DFT results

Task: estimate the band alignment (HSE06, as a correction to r2SCAN+rVV10) result for Mg2ZnSeS2(110) surface (space group Cmc21) (against: ZnSe).
Answer: barrier for electrons from ZnSe by HSE06 0.68 eV, barrier for holes from ZnSe by HSE06 0.72 eV and limiting barrier from ZnSe by HSE06 0.68 eV